First-principles data

As measured, CdS (P63mc) has an ionisation energy of 7.21 eV.
Q: What does PBE0@PBE give for the (11-20) surface of wurtzite CdS (space group P63mc) (6.3 Å film)?
A: The ionization energy is 7.1 eV.

Task: estimate the PBEsol result for the (101) Ta2Si surface (space group #140) (3.9 Å film).
Answer: surface energy 2.7 J/m2

Q: What does PBE give for Nb3TaN4 (space group #5) (remark: doubtful)?
A: The mean electron mass is 0.54 m_e.

Q: What does PBEsol give for TiZrN2 (space group #187)?
A: The density of states within about 0.2 eV of the Fermi level is 0.273 states/eV per atom.

Task: estimate the PBE result for a neutral As-on-Ga antisite defect (AsGa) in AlGaAsSb (space group #25) (32-atom cell).
Answer: mean outward shift of the defect site's first shell of neighbours 0.107 Å and largest shift of a host atom 0.204 Å

Q: What does LDA give for S-site I (IS) (4-fold site) in Co9S8 (space group #139) (1 in 16) (remark: doubtful: it includes the strain energy of another functional's geometry)?
A: The substitution energy is 2.5 eV.

Q: What does LDA give for the (100) NiPd surface (space group #12) (8.5 Å film) (remark: doubtful: it includes the strain energy of another functional's geometry)?
A: The surface energy is 2.3 J/m2.

Task: estimate the PBE0@PBE result for ZnGaAlO4 (space group #160).
Answer: calculated band gap 4.8 eV

Q: What does LAK give for B4 MgS?
A: The calculated band gap is 4.6 eV.

Q: What does optB88-vdW give for a neutral C monovacancy (VC) (next to 3 Nb and 3 Ti) in Al2Nb3TiC2 (space group #156) (32-atom cell, from the pure elements) (remark: doubtful: it includes the strain energy of another functional's geometry)?
A: The defect formation energy is 3.2 eV.

Q: What does PBE give for the (010) NiPdGe2 surface (space group #11) (3.6 Å film)?
A: The density of states within about 0.2 eV of the Fermi level is 0.621 states/eV per atom.

Q: What does PBEsol give for Nb-site W (WNb) (3-fold site) in Nb2LiNaO6 (space group #146) (1 in 8)?
A: The net spin moment of the cell is 1 μB.

Task: estimate the PBEsol result for the (11-20) NiAs-type CrTe surface (6.0 Å film).
Answer: mean distance to the nearest neighbour 2.695 Å, distance between the film's outermost nuclei 4.164 Å and shortest distance between two atoms 2.680 Å

Task: estimate the PBEsol result for GeSi2C2Sn (space group Imm2).
Answer: energy of formation 0.2 eV/atom

Q: What does r2SCAN+rVV10 give for the (110) rock-salt ScS surface (space group #225) (5.5 Å film)?
A: The density of states within about 0.2 eV of the Fermi level is 0.597 states/eV per atom.

Task: estimate the r2SCAN+SOC result for Ti-site Ta (TaTi) (site 2 of 2) in Ti4Si3Ge (space group #69) (1 in 16) (remark: doubtful: it includes the strain energy of another functional's geometry).
Answer: substitution energy 0.7 eV

Task: estimate the PBEsol+D3 result for N-site Si (SiN) (next to 3 Al and 1 In) in AlInN2 (space group #8) (under +1% of biaxial strain in the (10-10) plane (on the ordered crystal's own axes), 1 in 16).
Answer: net spin moment of the cell 1 μB and largest spin moment on one atom 0.346 μB

Q: What does RPBE give for the (001) rock-salt TaC surface (17.9 Å film)?
A: The density of states within about 0.2 eV of the Fermi level is 0.335 states/eV per atom.

Q: What does PET-OMat-S (machine-learned potential) give for TiVSi4 (space group Amm2)?
A: The lowest optical phonon at the zone centre (negative if imaginary) is 174.5 cm⁻¹.

Q: What does MEAM (force field) give for Fe4Mn3 (space group #166)?
A: The elastic constant C44 is 64.50 GPa and the Poisson's ratio (Hill average) is 0.287.

Q: What does r²SCAN give for a neutral native Se interstitial (Se(i)) in In2TeSe (space group #123) (32-atom cell, from the pure elements) (remark: doubtful: it includes the strain energy of another functional's geometry)?
A: The defect formation energy is 0.4 eV.

Q: What does HSE06 give for a two-dimensional (2D) nanosheet of Hf2S3Se?
A: The calculated band gap is 1.8 eV.

Task: estimate the PBEsol result for Fe-site Ni (NiFe) (site 1 of 2) in BiGaFe6 (space group #187) (1 in 18).
Answer: lattice constant a 5.307 Å, lattice constant c 4.228 Å, mean distance from the doped site to its 12 nearest neighbours 2.624 Å and change in volume per atom -0.222 %

Q: What does rVV10 give for a two-dimensional (2D) nanosheet of TiHfS2Se2 (space group #10) (2 layers)?
A: The ionization energy is 5.7 eV.